First-principles data

C-segregated Σ5(310) boundary in Co (interstitial position 1) by r2SCAN (VASP, cutoff ev: 450, mesh ang: 32) -> E<sub>seg</sub> per defect -0.91 eV, GB energy 0.66 J/m^2
Σ11(113) iridium grain boundary with phosphorus occupying interstice 1 and hydrogen replacing the host atom at the tight site by r2SCAN -> E<sub>seg</sub> per defect -1.09 eV, GB energy -2.25 J/m^2, excess volume per unit grain boundary area 1.48 Å
Σ13(510) grain boundary in molybdenum with oxygen segregated to interstitial site 1 by r2SCAN (our DFT code, on a learned potential's structure, mesh ang: 32) -> E<sub>seg</sub> per defect -2.18 eV
S-segregated Σ5(310) boundary in Mo (interstitial position 1) by LDA (Quantum ESPRESSO, on a learned potential's structure) -> E<sub>seg</sub> per defect -2.55 eV, GB energy -0.89 J/m^2
Ru (31-40) grain boundary (structure 2) with substitutional C at the loose site by r2SCAN -> E<sub>seg</sub> per defect 0.72 eV, GB energy 2.32 J/m^2, excess volume per unit grain boundary area 0.617 Å, grain boundary specific resistivity 1.040 fΩ m²
Σ17(530) grain boundary in Cu with substitutional S at the tight site by HSE06 (VASP, on a learned potential's structure, coarse mesh) -> E<sub>seg</sub> per defect -1.23 eV, GB energy 0.28 J/m^2
Σ9(114) tungsten grain boundary containing an interstitial boron impurity at position 1 by r2SCAN (our DFT code, on a learned potential's structure, grain ang: 18, mesh ang: 45, relaxed ang: 11) -> E<sub>seg</sub> per defect -4.05 eV, GB energy -0.37 J/m^2
a Σ3(111) grain boundary in W, second form, with its tight atom taken out by PET-MAD (a learned potential) -> E<sub>seg</sub> per defect -3.69 eV, excess volume per unit grain boundary area 0.321 Å
Σ11(332) grain boundary in iridium with chlorine replacing the host atoms at the most spacious and most crowded sites by r2SCAN (VASP, on a learned potential's structure, coarse mesh) -> E<sub>seg</sub> per defect -2.72 eV
Σ27(115) grain boundary in Cu with O at interstitial site 1 by r2SCAN -> E<sub>seg</sub> per defect -0.91 eV, GB energy -0.0800 J/m^2, excess volume per unit grain boundary area 0.574 Å
Σ3(112) grain boundary in W with H at interstitial site 3 and substitutional P at the tight site by r2SCAN -> E<sub>seg</sub> per defect -0.54 eV, GB energy -0.57 J/m^2, excess volume per unit grain boundary area 1.16 Å, grain boundary specific resistivity 1.453 fΩ m²
(10-13) ruthenium grain boundary decorated with an interstitial C atom in void 1 and a substitutional S atom on the dilated lattice site by r2SCAN (VASP, on a learned potential's structure, cutoff ev: 450, mesh ang: 32, semicore: True) -> E<sub>seg</sub> per defect -1.16 eV
(21-30) grain boundary in ruthenium doped interstitially with oxygen at position 1 by r2SCAN -> E<sub>seg</sub> per defect -2.18 eV, GB energy 0.73 J/m^2, excess volume per unit grain boundary area 0.423 Å
a Σ9(114) grain boundary in W with P in hole 1 and C in hole 3 by r2SCAN (VASP, on a learned potential's structure, cutoff ev: 450, mesh ang: 32, semicore: True) -> E<sub>seg</sub> per defect -2.20 eV, GB energy -0.66 J/m^2
Σ9(221) grain boundary in Cu with C at interstitial sites 1 and 3, O at the loose substitutional site and S at the tight substitutional site by r2SCAN (our DFT code, on a learned potential's structure, grain ang: 14, mesh ang: 45, relaxed ang: 10) -> E<sub>seg</sub> per defect -0.67 eV, GB energy -1.38 J/m^2
Σ13(510) grain boundary in tungsten with phosphorus segregated to interstitial site 3 by r2SCAN (VASP, on a learned potential's structure, coarse mesh) -> E<sub>seg</sub> per defect -2.04 eV, GB energy 1.24 J/m^2